HISS predicts that the Si_2O≡Si• dangling bond with added SH, near the Al2O3/Si(001) interface (interface 2 (lower Si(001) face in contact with Al2O3), 0.6 Å into the Si) (remark: one site in one model; the site was built around H, so may be tight; a lower structure may be missing; the passivant also bonds to other atoms; not checked against measurements) has a passivation reaction energy (negative if exothermic) exchanging atoms with orthorhombic S8 and H2 molecules (Fermi level at mid-gap of Si) of -2.26 eV and a passivation energy with H2S, releasing 1/2 H2 (negative if exothermic, Fermi level at Si midgap) of -1.76 eV.

r²SCAN predicts that a Si dangling bond (backed by three O) with added SH near the interface of SiO2 on Si0.75Ge0.25(001) strained to Si (a-SiO2 side of interface 2, d = 3.6 Å) (remark: one site in one model; the site was built around H, so may be tight; a lower structure may be missing; its depth differs with its charge; not checked against measurements) has a passivation reaction energy (negative if exothermic) exchanging atoms with orthorhombic S8 and H2 molecules (Fermi level at mid-gap of Si0.75Ge0.25) of -2.63 eV and a passivation ΔE (exothermic negative) for reaction with H2S giving off 1/2 H2, Fermi level at gap center of Si0.75Ge0.25 of -2.34 eV.